Calculated properties

Q: What does HSE give for a (0 1 0)-oriented C10H18MnN2O8 surface [P2_1/c, no. 14] (top layer 2 H (out of 3 H), then CH (out of CH2O), H, HN, CH, HO (out of CH2O), CO, H (out of 3 H) and CO2, from the bulk band edges)?
A: The ionization energy is 4.89 eV.

Task: estimate the r2SCAN+rVV10 result for the (10-1) surface of NdSBr [P21/c] (ending in Br over Nd, from the bulk band edges) (remark: 4f levels left out).
Answer: ionization energy 6.15 eV

Task: estimate the r²SCAN result for a (0 0 1)-oriented chalcopyrite cadmium silicon diarsenide surface [I-42d, no. 122] (top layer half a layer of As, then CdSi, from the bulk band edges).
Answer: ionization energy 5.34 eV

Task: estimate the HSE result for a (10-10)-oriented La6Ti3S14 surface [P3, no. 143] (top layer S, then S, La, TiS and S, from the bulk band edges).
Answer: ionization energy 4.73 eV

Q: What does r2SCAN+U give for a (1 1 1)-oriented Sr2NiTeO6 surface [Fm-3m, no. 225] (top layer half a layer of Ni, then SrO3, from the bulk band edges)?
A: The ionization energy is 5.25 eV.

Q: What does HSE give for a (0 1 1)-oriented zinc orthosilicate phase IV surface (top layer SiO, then O, from the bulk band edges)?
A: The ionization energy is 8.34 eV.

Q: What does HSE give for a (0 0 1)-oriented uranyl(VI) iodate surface [P2_1/c, no. 14] (top layer O, then I, half a layer of O and O, from the bulk band edges)?
A: The ionization energy is 7.78 eV.

Q: What does HSE give for the (14-50) surface of Tm6ReO12 [R-3] (ending in Tm2O2 (out of Tm6ReO8) over 2 O, Tm4ReO6 (out of Tm6ReO8) and 2 O, from the bulk band edges) (remark: 4f levels left out)?
A: The ionization energy is 3.18 eV.

Q: What does r²SCAN give for a (01-12)-oriented Cu4SnP10 surface [R3m, no. 160] (top layer half a layer of CuP2, then Cu2P2, from the bulk band edges)?
A: The ionization energy is 5.45 eV.

Q: What does r2SCAN+rVV10 give for a (1 1 0)-oriented Cd3BeSe4 surface [P-43m, no. 215] (top layer Se, then 2 Cd, from the bulk band edges)?
A: The ionization energy is 6.01 eV.

Task: estimate the r2SCAN+rVV10 result for a (1 1 0)-oriented Cu2CdGeTe4 surface [I-42m, no. 121] (top layer Te, then 2 Cu, from the bulk band edges).
Answer: ionization energy 5.22 eV

Q: What does r²SCAN give for a (0 0 1)-oriented YScN2 surface [P4/mmm, no. 123] (top layer YN, then ScN, from the bulk band edges)?
A: The ionization energy is 2.67 eV.

Q: What does HSE give for a (11-20)-oriented Lu3AlO6 surface [R-3, no. 148] (top layer half a layer of O, then Lu, from the bulk band edges)?
A: The ionization energy is 6.39 eV.

Task: estimate the r2SCAN+rVV10 result for a (1 0 0)-oriented Sr2CdAs2 surface [Cmc2_1, no. 36] (top layer Sr2CdAs2, then Sr2CdAs2, from the bulk band edges).
Answer: ionization energy 3.99 eV

Q: What does r²SCAN give for the (100) surface of Na2TiGeO5 [P4/nmm] (ending in half a plane of Na over O, from the bulk band edges)?
A: The ionization energy is 6.02 eV.

Task: estimate the HSE result for a (0 0 1)-oriented barium selenite surface [P2_1/m, no. 11] (top layer O, then Se, from the bulk band edges).
Answer: ionization energy 6.25 eV

Q: What does HSE give for a (0 0 1)-oriented Zn5SeS4 surface [I-4m2, no. 119] (top layer half a layer of Zn, then Se, from the bulk band edges)?
A: The ionization energy is 6.03 eV.

Q: What does r²SCAN give for a (1 0 0)-oriented barium yttrium niobate surface [Fm-3m, no. 225] (top layer YNbO4, then O, from the bulk band edges)?
A: The ionization energy is 5.47 eV.

Task: estimate the r²SCAN result for a (1 1 0)-oriented Ru2HfSi surface [Fm-3m, no. 225] (top layer Ru2HfSi, then Ru2HfSi, from the bulk band edges).
Answer: ionization energy 3.78 eV

In experiments on Bi2O2Se (I4/mmm), the ionisation energy is 5.1 eV (n-type, valence band level).
Q: What does r2SCAN+rVV10 give for a (1 0 0)-oriented bismuth oxyselenide surface [C2/c, no. 15] (top layer Bi, then O, from the bulk band edges)?
A: The ionization energy is 4.48 eV.

Task: estimate the r²SCAN result for a (1 1 0)-oriented Ca3Ni2O7 surface [Cmc2_1, no. 36] (top layer O (out of CaO), then Ca (out of CaO) and O, from the bulk band edges).
Answer: ionization energy 5.80 eV

Q: What does HSE give for the (210) surface of MgCd3Te4 [P-43m] (ending in Cd (out of MgCd) over half a plane of Te, half a plane of Cd and 2 Te, from the bulk band edges)?
A: The ionization energy is 5.68 eV.

Q: What does HSE give for the (110) surface of MgGa2SnN4 [I-42m] (ending in Ga2N2 over MgSnN2, from the bulk band edges)?
A: The ionization energy is 6.85 eV.

Task: estimate the r2SCAN+U result for the (11-1) surface of Mg3MnO2(BO3)2 [C2/m] (ending in O over O and O, from the bulk band edges).
Answer: ionization energy 6.67 eV

Q: What does r²SCAN give for the (010) surface of GaP3O9 [P21/c] (ending in O over PO, from the bulk band edges)?
A: The ionization energy is 9.79 eV.

Q: What does r²SCAN give for a (01-12)-oriented Ca9Sn3O2 surface [P-3m1, no. 164] (top layer half a layer of Ca, then Ca3Sn3O2, from the bulk band edges)?
A: The ionization energy is 2.08 eV.

Q: What does r2SCAN+U give for a (0 0 1)-oriented brownmillerite Ca2FeGaO5 surface (top layer 2 O, then O, from the bulk band edges)?
A: The ionization energy is 5.70 eV.

Task: estimate the HSE result for a (0 1 1)-oriented α-zinc(II) sulfate surface (top layer half a layer of ZnO2, then O, from the bulk band edges).
Answer: ionization energy 9.54 eV

Task: estimate the r²SCAN result for a (1 0 0)-oriented cubic spinel CuIn5S8 surface (top layer half a layer of Cu, then 2 S, from the bulk band edges).
Answer: ionization energy 5.55 eV

Q: What does r²SCAN give for a (1 0 -1)-oriented KHTeOF4 surface [P2_1, no. 4] (top layer half a layer of F, then half a layer of F and Te, from the bulk band edges)?
A: The ionization energy is 7.79 eV.

Task: estimate the HSE result for the (0 0 1) surface of LSO (lutetium monosilicate) (top layer Lu, then O and O, from the bulk band edges).
Answer: ionization energy 6.82 eV

Task: estimate the r²SCAN result for a (1 0 0)-oriented YCuO3 surface [Pnma, no. 62] (top layer 2 O, then Y, from the bulk band edges).
Answer: ionization energy 6.14 eV